Simulation summary

Calculations on TcAsP3 (P-1) with DFT-r2SCAN yield a magnetic moment of 0.00 μB per atom.